With hybrid DFT (HSE06), we obtain for an O vacancy with one H inside, in amorphous InSnO (cation ratio In:Sn = 5:1) (Fermi energy set to the CBM, with respect to ½O2 and ½H2) (remark: a learned potential made the glass; not checked against measurements) a standard deviation of the formation energy over sites, charge state +1 of 0.48 eV.
Calculations on H_O (one H on an O site) in amorphous In-Ga-Sn oxide with In:Ga:Sn = 1:1:1 (Fermi energy set to the CBM, with respect to ½O2 and ½H2) with HSE06 (relaxed in HSE06) (remark: a learned potential made the glass; not checked against measurements; some of its traps are shallow in r2SCAN, and may ionise in a larger cell; at some sites another trap is over 1 eV lower) yield a standard deviation of the formation energy over sites, charge state -1 of 0.55 eV.
Calculations on an O vacancy with one H inside, in amorphous SnZnO (cation ratio Sn:Zn = 2:1) (Fermi energy set to the CBM, with respect to ½O2 and ½H2) with DD-PBE0 (remark: a learned potential made the glass; not checked against measurements) yield a standard deviation of the formation energy over sites, charge state +1 of 0.39 eV.
Calculations on interstitial Cl in amorphous In2O3 (Fermi level at the conduction band minimum, against ½Cl2) with DFT (r2SCAN) (remark: a learned potential made the glass; not checked against measurements) yield a standard deviation of the formation energy over sites, charge state -1 of 0.39 eV.
With DD-PBE0, we obtain for interstitial O in amorphous In-Zn oxide (In:Zn = 2:1) (Fermi level at the conduction band minimum, against ½O2) (remark: a learned potential made the glass; not checked against measurements, and a related check on crystals missed) a standard deviation of the formation energy over sites, charge state -2 of 0.28 eV.
Calculations on oxygen vacancy (V_O) in amorphous indium tin zinc oxide with In:Sn:Zn = 4:1:1 (Fermi energy at E_C, chemical potential set by ½O2) with HISS (remark: a learned potential made the glass; not checked against measurements) yield a standard deviation of the formation energy over sites, charge state +2 of 0.66 eV.
Calculations on an O vacancy holding one H in amorphous Ga-Sn oxide (Ga:Sn = 1:1) (Fermi level at the conduction band minimum, against ½O2 and ½H2) with DFT (r2SCAN) (remark: a learned potential made the glass; not checked against measurements) yield a standard deviation of the formation energy over sites, charge state +1 of 0.38 eV.
With DD-PBE0, we obtain for N on O's site in amorphous Ga-Zn oxide (Ga:Zn = 2:1) (Fermi level at the conduction band minimum, against ½N2 and ½O2) (remark: a learned potential made the glass; not checked against measurements, and a related check on crystals missed; a single hole may be bound too weakly) a standard deviation of the formation energy over sites, charge state 0 of 0.19 eV.